Simulation summary

We ran r²SCAN on Co4LaNaP4 (P4/mmm, no. 123) and found that its volume-normalized absorption cross section of a small nanosphere in water (400–700 nm) is 22 μm²/μm³ and its volume-normalized absorption cross section of a small nanosphere in water (700–1350 nm) is 7.7 μm²/μm³.
When AuBa2Cu3Sb4 (P-4m2, no. 115) is calculated with r²SCAN, the volume-normalized absorption cross section of a small nanosphere in water (400–700 nm) is 14 μm²/μm³ and the volume-normalized absorption cross section of a small nanosphere in water (700–1350 nm) is 10 μm²/μm³.
When Pd7SnP2 (I4/mmm) is calculated with r²SCAN, the volume-normalized absorption cross section of a small nanosphere in water (400–700 nm) is 21 μm²/μm³ and the volume-normalized absorption cross section of a small nanosphere in water (700–1350 nm) is 5.1 μm²/μm³.
When CaYRh2 (P4/mmm) is calculated with r²SCAN, the volume-normalized absorption cross section of a small nanosphere in water (400–700 nm) is 28 μm²/μm³ and the volume-normalized absorption cross section of a small nanosphere in water (700–1350 nm) is 5.6 μm²/μm³.